{"formula": "Ir1 O12 W3 Y1", "sg": "R-3", "xc": "r2SCAN meta-GGA", "bulk modulus [GPa]": 45}